We ran PET-OMat-S (machine-learned potential) on Pt2Pd2Ni5 [C2/m] and found that its bulk modulus K is 196 GPa. When a neutral Mn-on-W antisite in Ti5WMn4 [P4/mmm] (40-atom cell, from the pure elements) is calculated with r²SCAN (remark: doubtful: the cells may be in different spin or electronic states, so their differences needn't come from the stated change), the energy of formation is -2.47 eV. When Ca1 Pd4 Sn2(101) surface [I4/mcm] (t_film = 8.7 Å) is calculated with PET-OMat-S (machine-learned potential), the E_surf is 0.96 J m⁻². We ran mBEEF on a neutral mercury vacancy defect (v(Hg)) in Hg1 La1 Pd1 [P31m] (27-atom supercell) and found that its density of states within about 0.4 eV of the Fermi energy is 0.695 states/eV per atom. When Ca5 O6 Zn1(010) surface [C2/m] (t_film = 5.0 Å) is calculated with GGA-PBEsol, the calculated direct band gap is 1.213 eV. When the (10-10) surface of CoCuSn6 [R-3] (8.8 Å film) is calculated with BEEF-vdW, the density of states within about 0.2 eV of the Fermi energy is 0.519 states/eV per atom. When Hf2 S2 Se4 Sn1 [Cm] is calculated with rev-vdW-DF2 (remark: doubtful: the gap is so narrow that the bands may be inverted), the electron effective mass m* is 0.44 m_e. We ran PET-OMat-S (machine-learned potential) on a neutral thallium vacancy defect (v(Tl)) (14-fold site) in Cl5 Fe1 Tl3 [Fmmm] (relative to the pure elements, supercell of 36 atoms) and found that its energy of formation is 0.63 eV. We ran r²SCAN on Co1 Ir2 Zn1(11-20) surface [R3m] (t_film = 4.0 Å) and found that its total magnetic moment per atom is 0.64 μB per atom. We ran HSE on Mg1 Si2 Sr1 Zn2(11-20) surface [P-3m1] (t_film = 6.3 Å) (remark: doubtful: it includes the strain energy of another functional's geometry) and found that its E_surf is 0.87 J m⁻². We ran PET-OMat-S (machine-learned potential) on a neutral Al-on-Sc antisite (site 1 of 2) in Sc3InAl2N6 [P2/m] (24-atom cell, from the pure elements) and found that its energy of formation is 1.49 eV. We ran DFT-LDA on the (010) surface of Rb2LiVS4 [Fddd] (6.5 Å film) (remark: doubtful: it includes the strain energy of another functional's geometry) and found that its E_surf is 0.24 J m⁻². We ran SevenNet-l3i5 (machine-learned potential) on Ag2 Au1 Se4 V1 [P-42m] and found that its bulk modulus K is 17 GPa. We ran HSE on As2 Rh2 Y1(100) surface [P4/nmm] (t_film = 6.2 Å) and found that its calculated band-gap energy is 0.00 eV. We ran AM05 on a silver-for-cobalt substitution (Ag(Co)) in full-Heusler Co2FeAl (dopant: Ag, 25%) and found that its density of states within about 0.4 eV of the Fermi energy is 0.752 states/eV per atom, its spin polarization near EF is -48.36 %, its net magnetic moment of the simulation cell (spin only) is 9.027 μB and its maximum site-projected spin moment is 2.732 μB. We ran LAK on Al3 Ir1 Ni1 Pd1 Zr3 [P-6] and found that its cell volume per atom is 17.5 Å3/atom.